When a Cl atom (bonded to 3 Rh of the surface) of reacted SiCl2 (split into ClSi (on Rh) and Cl (on Rh)) on pristine Rh(111) (adsorbed at a surface density of 1.01 × 10¹⁴ per cm²) is calculated with r2SCAN+rVV10 (remark: other products may be lower), the distance from Cl to the nearest surface Rh atom is 2.40 Å, the longest Cl–Rh bond length to the surface is 2.45 Å and the vertical offset Δz from the highest non-H atom of the pre-adsorption surface is 1.9 Å.